Simulation summary

formula; space group; case; method; remark; result; observed
Ti-Ni-Al compound Ti4NiAl11; P4mm, tetragonal; -; r²SCAN; the magnetic order is undecided; "largest atomic magnetic moment 0.57 μ_B; μ0M 0.00 T; magnitude of the spin polarisation P at the Fermi energy 0.00 %; energy by which FM order is favored over the best competing order -1 meV per magnetic atom"; -
bismuth scandium telluride (BiScTe3); R3m, rhombohedral; -; r2SCAN+rVV10; -; net spin moment 0.0 μB/atom; -
indium sulfide (In2S3); R-3c, rhombohedral; -; HSE; -; calculated E_gap 1.4 eV; In2S3 (I41/amd): band gap 2.1 eV
lanthanum yttrium oxide (LaY3O6); Ia-3, cubic; Ag(i) defect; the study of a defect (r2SCAN, against HSE06's band edges, with one trapped carrier's self-interaction removed); -; "energy of formation of the defect with the Fermi energy at the gap centre, in the growth limit that favours it 2.97 eV; formation energy of interstitial Ag at mid-gap, referenced to elemental Ag 2.97 eV"; -
Tl2TeS4; P21/c, monoclinic; -; r2SCAN+rVV10; -; net spin moment 0.0 μB/atom; -
lanthanum bismuth telluride (La2BiTe); R-3m, rhombohedral; -; r²SCAN; -; "modulus of rigidity 29 GPa; Young's modulus (Y) 74 GPa"; -
BeAl2SiN4; Pc, monoclinic; -; derived from a search for surface states (r2SCAN); -; surface-to-bulk band gap ratio (semilocal DFT) 61 %; -
CdZn2Se3; Cc; Cu on Cd's site; the study of a defect (r2SCAN+rVV10, against HSE06's band edges, with one trapped carrier's self-interaction removed); -; energy of formation of the defect with the Fermi energy at the gap centre, in the growth limit that favours it 0.32 eV; -